1. PtAuNiGa (#129): PBEsol cell volume per atom 14.1 Å³/atom
2. Nb5Cr4 (#139): SOGGA N(E) within ~0.2 eV of E_F 0.837 states/eV per atom